According to r2SCAN, Ti2V3Al3 [Pmmm] has a principal component of the electric field gradient at the titanium site of -1.86 ×10²¹ V/m², an electric field gradient asymmetry η at the titanium nucleus of 0.83, a size of the Ti NMR quadrupolar coupling C_Q of 11.1 MHz and a highest pure quadrupole resonance frequency of titanium of 2.20 MHz.
At the r2SCAN level, Sc6InAs2Se3 [C2/m] shows a principal component of the electric field gradient at the indium site of 11.4 ×10²¹ V/m², an electric field gradient asymmetry η at the indium nucleus of 0.41, a size of the In NMR quadrupolar coupling C_Q of 213 MHz, a highest pure quadrupole resonance frequency of indium of 35.0 MHz, a principal component of the electric field gradient at the arsenic site of 0.76 ×10²¹ V/m² and an electric field gradient asymmetry η at the arsenic nucleus of 0.87.
At the r²SCAN+rVV10 level, CsBrF [I4/mmm] shows a principal component of the electric field gradient at the cesium site of 2.68 ×10²¹ V/m², an electric field gradient asymmetry η at the cesium nucleus of 0.00, a size of the Cs NMR quadrupolar coupling C_Q of 0.222 MHz, a highest pure quadrupole resonance frequency of cesium of 0.048 MHz, a principal component of the electric field gradient at the bromine site of 94.9 ×10²¹ V/m² and an electric field gradient asymmetry η at the bromine nucleus of 0.00.
At the r2SCAN level, Bi3(Se2O5)(SeO3)3F [P21] shows a principal component of the electric field gradient at the fluorine site of 9.68 ×10²¹ V/m² and an electric field gradient asymmetry η at the fluorine nucleus of 0.26.
At the r²SCAN+rVV10 level, AgAlTe2 [I-42d] shows a principal component of the electric field gradient at the silver site of 2.68 ×10²¹ V/m², an electric field gradient asymmetry η at the silver nucleus of 0.00, a principal component of the electric field gradient at the aluminum site of -0.05 ×10²¹ V/m², an electric field gradient asymmetry η at the aluminum nucleus of 0.00, a size of the Al NMR quadrupolar coupling C_Q of 0.177 MHz and a highest pure quadrupole resonance frequency of aluminum of 0.053 MHz.
At the r²SCAN+U level, Li3V(HPO4)(PO4)(OH) [C2/m] shows a principal component of the electric field gradient at the vanadium site of 7.76 ×10²¹ V/m², an electric field gradient asymmetry η at the vanadium nucleus of 0.52, a size of the V NMR quadrupolar coupling C_Q of 9.75 MHz and a highest pure quadrupole resonance frequency of vanadium of 2.03 MHz.
According to r²SCAN+U, TbCu(SO4)(OH)3 [Pnma] has a principal component of the electric field gradient at the copper site of -14.2 ×10²¹ V/m², an electric field gradient asymmetry η at the copper nucleus of 0.05, a size of the Cu NMR quadrupolar coupling C_Q of 75.4 MHz, a highest pure quadrupole resonance frequency of copper of 37.7 MHz, a principal component of the electric field gradient at the sulfur site of -0.74 ×10²¹ V/m² and an electric field gradient asymmetry η at the sulfur nucleus of 0.00.
At the r2SCAN level, La3PdGa5O14 [P321] shows a principal component of the electric field gradient at the lanthanum site of -10.8 ×10²¹ V/m², an electric field gradient asymmetry η at the lanthanum nucleus of 0.87, a size of the La NMR quadrupolar coupling C_Q of 53.9 MHz and a highest pure quadrupole resonance frequency of lanthanum of 10.6 MHz.